First-principles data

Compound & System & Theory & Remark & Result \\
\hline
a-In-Ga-O (cation ratio In:Ga = 1:1) & O atom (bonded to 2 In and 2 Ga; 3.84 Å from the defect) at interstitial H (charge -1; as a hydroxyl; nearest metals Ga at 2.4 Å, Ga at 2.5 Å, Ga at 2.5 Å, Ga at 2.8 Å and In at 2.9 Å) & r2SCAN meta-GGA & not checked against measurements; a learned potential made the glass; it may ionize in a larger cell; metals trap two of the electrons, and in HSE06 such forms are almost never as stable as charge +1; includes a lasting rearrangement of the glass; without the cell's charged background, about 0.2 eV higher per unit of positive charge; with the core hole its sign may differ & initial-state contribution to the O 1s binding energy shift from the average over O atoms in the defect-free film -0.21 eV; O 1s BE shift (initial state only, same atom, defective minus pristine) -0.25 eV \\
α-cristobalite SiO2(101) with 4.9 single silanols per nm² & etch step (*O)3SiF + HF(g) + iPrOH(g) → (*O)2SiF2 + *OH + CH3(CH(CH3)(OH))(g) (HF breaking the Si-O back bond, with iPrOH as the proton's relay), 1.63 nm² cell & transition-state theory on rev-vdW-DF2//r2SCAN+rVV10 & r2SCAN+rVV10 missed its lab check on barriers; a higher saddle may lie on the way; a lower path may exist; the products lie above the transition state & log10 k (k in s⁻¹, reaction from the adsorbed state, 25 °C) -12.2; log10 k (k in s⁻¹, reaction from the adsorbed state, 250 °C) -1.9; log10 k (k in s⁻¹, reaction from the adsorbed state, 600 °C) 3.6 \\
reaction Co(acac)3(g) + 2 SiH3N(CH3)2(g) → CoSi2(s) + 2 HN(CH3)2(g) + 2 CH3CCH(g) + 3 CH2CO(g) + 3 CO(g) + 11/2 H2(g) & acac: acetylacetonate & rev-vdW-DF2 & this method missed its lab check, putting depositions too far uphill & reaction energy (electronic) 12.29 eV; ΔrG at 200 °C, pi = 1 bar for every gas 1.95 eV; ΔrG at 300 °C, pi = 1 bar for every gas 0.09 eV; ΔrG at 400 °C, pi = 1 bar for every gas -1.76 eV \\
bcc-W(110)/fcc-Ir(111) heterostructure & bottom-to-top order, 14:15 surface-cell match, maximum strain 1.4%, 11° twist between close-packed rows of successive crystals & PBEsol + SOC + Landauer transport & the same calculation in r2SCAN missed its lab check; an idealized interface & area-specific resistance 1.49 fΩ m²; mean electron reflectivity seen from the lower W 46.1 %; electron reflection coefficient R (mean), top Ir side incidence 76.9 %; Landauer G/A 0.4134 ×10¹⁵ S/m² \\
isolated neutral Ga–Sn atom pair & lowest-lying state found, measured from the free-atom dissociation limit & scalar-relativistic Hartree-Fock & not checked against measurements & interaction energy at a separation of 0.7 Å 734.0 eV; interaction energy at a separation of 0.8 Å 455.5 eV; interaction energy at a separation of 0.9 Å 284.7 eV; interaction energy at a separation of 1 Å 175.9 eV; interaction energy at a separation of 1.1 Å 110.0 eV; interaction energy at a separation of 1.2 Å 70.08 eV \\
layered hexagonal (held flat) AlN with Sc on 8.33% of the cation sites & clamped to the wurtzite phase's (0001) plane at -1% biaxial strain, one quasi-random Al44Sc4N48 cell & r2SCAN+rVV10 & - & mean Bader charge on Al atoms 2.53 e; mean Bader charge on Sc atoms 1.84 e; mean Bader charge on N atoms -2.47 e \\
GaN (wurtzite), Y content 8.33% of cation sites & (0001) thin film under +3% biaxial strain, one quasirandom Ga44Y4N48 supercell, monodomain state & r2SCAN+rVV10 & not checked against measurements & elastic tensor component C11 278 GPa; elastic tensor component C12 98 GPa; elastic tensor component C13 93 GPa; elastic tensor component C33 289 GPa; elastic tensor component C44 93 GPa \\
otherwise H-covered Si(110) & loss peak (mostly the Si-H stretch of SiH bonded to three Si) in the infrared difference spectrum (after less before, reacting groups only, field normal to the surface, 20 cm-1 line width) of the step GeH3* → GeH* + H2(g) (at two bonded surface atoms (Si-GeH3 and Si-H)), 1.3 nm² cell & r2SCAN+rVV10 & the product may have lower forms & vibrational frequency in the harmonic approximation 2156 cm-1 \\
AlN:B (8.33 cat%), layered hexagonal structure with the layers fixed flat & in-plane lattice fixed to that of wurtzite (0001) at -2% biaxial strain, one Al44B4N48 special quasirandom structure & r2SCAN meta-GGA & not checked against measurements & a 3.003 Å; cell length c 4.854 Å \\
NH2/NH-terminated β-Si3N4(0001) with 6.0 NH2 nm⁻² and 6.0 NH nm⁻² & Hf atom (bonded to 4 F, and to N of the surface) of intact adsorbed HfF4, adsorbed at a surface density of 0.67 × 10¹⁴ per cm² & PBEsol ΔSCF on r2SCAN+rVV10 geometries & its lab check passed, but had no case like this; its calibration, in a metal, may not carry over; less sure, as electrons probably drifted into a level that the hole pulls down; less sure for a transition metal in a compound & BE(Hf 4f7/2) relative to E_vac of the surface prior to adsorption (single-line experimental calibration) 21.21 eV \\
triply charged cation [Ga(C5H5N)(H2O)5]³⁺ in water & octahedral, singlet, ligand bound by 1 ring N; ligand, in any protonation state: pyridine & B3LYP-D4/C-PCM with no outer waters & - & distance from the Ga center to the ligand's coordinated ring nitrogen 2.017 Å; shortest Ga–O(water) distance 2.013 Å; length of the longest gallium–water bond 2.030 Å \\
gaseous NiCl2(CO) & - & PBE0-D3(BJ) & a ground state's spin is unsure & E(BS singlet) − E(triplet) 28.7 kJ/mol \\